First-principles data

Task: estimate the r²SCAN+D3(BJ) result for an antimony-on-sulfur substitution (Sb_S) (site 1 of 2) in 4Hb-S2Ta (1 out of 24).
Answer: lattice constant a 3.345 Å, lattice constant c 23.83 Å, mean distance from the doped site to its 3 nearest neighbours 2.791 Å and change in volume per atom 0.580 %

Task: estimate the PBEsol result for BaNiSn(001) (P213, No. 198) (10.3 Å thin film).
Answer: density of states within about 0.2 eV of the Fermi level 0.648 states/eV per atom